Calculated properties

Task: estimate the r²SCAN result for AgGa8Al6 (space group P-3).
Answer: resistivity–mean free path product along the worst axis 14.7 ×10⁻¹⁶ Ω m²

Q: What does r²SCAN give for NiSb2 (space group Pnnm)?
A: The resistivity–mean free path product along the worst axis is 16.8 ×10⁻¹⁶ Ω m².

Task: estimate the r²SCAN result for orthorhombic Sc6MgPt5 (space group Immm, #71).
Answer: resistivity–mean free path product along the worst axis 21.7 ×10⁻¹⁶ Ω m²

Q: What does r²SCAN give for Ti4AuSi4 (space group C2/m)?
A: The resistivity–mean free path product along the worst axis is 25.7 ×10⁻¹⁶ Ω m².